First-principles data

free-standing (010) slab of antipolar orthorhombic (Pbca) HfO₂ with 5 cation layers, orientation given in the axes of a 10.0 × 5.2 × 5.0 Å cell, both faces clean
functional: r2SCAN+rVV10
remark: not checked against measurements; rough
triplet energy relative to the singlet: 4.5 eV

bulk solid phase of AlF₃ in R-3c, etch reaction AlF3(s) + CH3CN(g) → AlF3(CH3CN)(g)
functional: RPBE//r2SCAN+rVV10
remark: only r2SCAN+rVV10 has a lab check's verdict
energy of the overall reaction per atom removed: 0.67 eV

the gas-phase reaction SiI(CH3)3 → Si(CH3)3 + I
functional: RPBE//PBE0-D3(BJ)
remark: not checked against measurements
molar reaction enthalpy at 298 K: 295.7 kJ/mol

β-ZrF₄(100) surface, ligand transfer F* + AlCl2(CH3) → Cl* + AlFCl(CH3), which hands Cl to a top Zr atom (originally bonded to 6 F), 1.54 nm² surface cell
functional: HSE06-D3(BJ)//r2SCAN+rVV10
remark: r2SCAN+rVV10 missed its lab check on barriers; a higher saddle may lie on the way
activation barrier relative to the adsorbed state: 0.02 eV
transition state energy with respect to the separated reactants: -1.63 eV
reverse activation energy from the adsorbed products: 0.17 eV
overall activation barrier including product desorption (maximum energy increase from any state to a subsequent one): 1.81 eV

amorphous indium gallium zinc oxide with an atomic ratio of In:Ga:Zn = 2:3:1, O atom (neighbours Ga at 1.90 Å (which has 5 O), Ga at 1.99 Å (5 O), In at 2.22 Å (6 O), In at 2.37 Å (6 O)), sample 2, generated by quenching, no defect introduced
functional: HSE06 ΔSCF on r2SCAN geometries
remark: not checked against measurements; a learned potential made the glass
O 1s chemical shift in binding energy, referenced to the average of all O sites in the defect-free film: 0.56 eV

bare Mo(110) slab, reaction Hacac → C5H7O2* + H* (by C-H scission; Hacac = acetylacetone (enol)), 1.12 nm² supercell
functional: optB88-vdW//r2SCAN+rVV10
remark: r2SCAN+rVV10 missed its lab check on barriers
activation energy from the adsorbed state: 0.23 eV
E_TS relative to the separated reactants: -2.20 eV

slab model of the orthorhombic Pca21 ZrO₂ (001) surface (free-standing, 6 cation layers), c as polar axis, both surfaces NH-substituted (1 NH for 1 O per 27 Å² on each), P+ and P− faces as cut
functional: r2SCAN+rVV10
remark: not checked against measurements; the film left that phase as it relaxed, and what it became depends on the search
surface excess stress per side of the slab, parallel to the 5.06 Å cell axis (negative if compressive): -0.14 N/m
excess in-plane normal force per unit width per face perpendicular to the 5.06 Å cell edge (positive in tension): 4.43 N/m
magnitude of the excess shear stress per face along the 5.06 Å cell edge: 4.80 N/m

silicon incorporated at one Al lattice site 5.4 Å beneath the Al₃Ti(110) surface (Al-terminated)
functional: r2SCAN+rVV10 on rescaled rev-vdW-DF2 geometries
remark: the same calculation in rev-vdW-DF2 missed its lab check on pure metals
substitution energy E_sub (Si on the Al site, elemental solid reference states): -0.14 eV

Si(100)-(2×1), with one Br on each dimer atom, etch step (*Si)2(*SiBr)SiBr + H(g) → Si-H-Si, with the radical bridging the two atoms whose bond has parted (H• breaking the Si-Si back bond), 1.18 nm² cell
functional: HSE06-D3(BJ)//r2SCAN+rVV10
remark: this method missed its lab check on barriers; semilocal DFT tends to lower or remove radicals' barriers; the saddle covers only a later part of the step
activation energy from the initial state: 0.18 eV
transition state energy with respect to the separated reactants: -0.38 eV

InGaZnO₄ in a low-density amorphous state at 5.53 g/cm³, O atom (bonded to 2 In, 1 Ga and 1 Zn; to 2 In and 1 Ga without the defect; 3.43 Å from the defect) at an O vacancy holding one H (charge +1; as H on metal; the missing O was bonded to 3 Ga and 1 Zn; nearest metals Ga at 2.1 Å, Zn at 2.2 Å, Ga at 2.4 Å, Ga at 2.5 Å and Ga at 3.1 Å)
functional: LAK on r2SCAN geometries
remark: such values missed their lab check; a learned potential made the glass; the structure isn't a minimum in HSE06
¹⁷O quadrupolar coupling constant C_Q: 3.09 MHz

single gas-phase pair of neutral F and Ta atoms, collision treated classically, repulsive wall only, lowest state found, as a function of relative translational energy
functional: scalar-relativistic LDA
remark: not checked against measurements
MTCS at 100 eV: 2.85 Å²
MTCS at 300 eV: 1.79 Å²
MTCS at 1000 eV: 0.960 Å²
MTCS at 3000 eV: 0.474 Å²

amorphous indium gallium zinc oxide with an atomic ratio of In:Ga:Zn = 3:1:2, O atom (bonded to 2 In and 2 Zn at 2.04 to 2.19 Å), sample 6, generated by quenching, no defect introduced
functional: LAK on r2SCAN geometries
remark: such values missed their lab check; a learned potential made the glass
¹⁷O quadrupolar coupling constant C_Q: -3.65 MHz